Simulation summary

Task: estimate the transition-state theory on optB88-vdW//r2SCAN+rVV10 result for the reaction C3H7O* + H2 → iPrOH + H* at a full inhibitor layer of isopropanol (bound by iPrOH → C3H7O* + ½ H2; 3.8 per nm²) on bare Ru(0001) slab (lateral cell area 1.57 nm², under 10 Pa of gas) (remark: r2SCAN+rVV10 missed its lab check on layers' densities and losses; a lower path may exist; the adsorbed molecule has a nearly broken bond).
Answer: Arrhenius activation energy of the reaction from the adsorbed state (250 °C) 0.53 eV and log10 of the rate constant of the reaction from the adsorbed state in s⁻¹ (250 °C) 7.6

Task: estimate the transition-state theory on r2SCAN+rVV10 result for the reaction [C9H17N2]* + Ru(tmm)(CO)3 → [C9H17N2]Ru(tmm)(CO)2* + CO (Ru(tmm)(CO)3 = tricarbonyl(trimethylenemethane)ruthenium) at a full inhibitor layer of 1,3-diisopropylimidazol-2-ylidene (bound by IiPr + H* → C9H17N2*; 0.7 per nm²) on methylated amorphous SiO2 as a model for SiOCH, with 2.8 Si–CH3 nm⁻² and 1.4 OH nm⁻² (lateral cell area 1.45 nm², under 10 Pa of gas) (remark: not checked against measurements; a higher saddle may lie on the way; an upper limit; from a constrained structure, not a true saddle; one patch of a glass that a learned potential made; the slab may have a lower form; with estimated vibrations).
Answer: Arrhenius activation energy of the reaction from the adsorbed state (250 °C) 2.51 eV, log10 of the prefactor of the reaction from the adsorbed state in s⁻¹ (250 °C) 13.1, log10 of the rate constant of the reaction from the adsorbed state in s⁻¹ (250 °C) -11.1 and log10 of the reaction probability per collision (250 °C) -24.4

Q: What does transition-state theory on r2SCAN+rVV10 give for the reaction O-H* + Hf(OtBu)4 → O-Hf(OtBu)3* + tBuOH (Hf(OtBu)4 = tetrakis(tert-butoxo)hafnium) on 4H-SiC(0001) with 1 ML of OH (one atop each surface Si) (lateral cell area 1.80 nm², under 10 Pa of gas) (remark: this method missed its lab check on sticking probabilities; on the hexagonally stacked one of this polytype's two terraces)?
A: The Arrhenius activation energy of the reaction from the adsorbed state (250 °C) is 0.41 eV, the log10 of the prefactor of the reaction from the adsorbed state in s⁻¹ (250 °C) is 8.3, the log10 of the rate constant of the reaction from the adsorbed state in s⁻¹ (250 °C) is 4.4, the log10 of the reverse rate constant in s⁻¹ (250 °C) is 3.8 and the log10 of the reaction probability per collision (250 °C) is -7.5.

Task: estimate the transition-state theory on r2SCAN+rVV10 result for the reaction Ru(CO)3(dmbd·H)* + H2 → RuH(CO)3* + dmbd·H2 on amorphous WO3 with 4.1 OH per nm² (a model of tungsten's native oxide), carrying the product of O-H* + Ru(dmbd)(CO)3 → O-Ru(CO)3(dmbd·H)* (1.46 nm² cell, gas at 10 Pa) (remark: not checked against measurements; a higher saddle may lie on the way; one patch of a glass that a learned potential made).
Answer: Arrhenius activation energy of the reaction from the adsorbed state (250 °C) 1.12 eV, log10 of the prefactor of the reaction from the adsorbed state in s⁻¹ (250 °C) 12.1, log10 of the rate constant of the reaction from the adsorbed state in s⁻¹ (250 °C) 1.3, log10 of the reverse rate constant in s⁻¹ (250 °C) 6.7 and log10 of the reaction probability per collision (250 °C) -11.7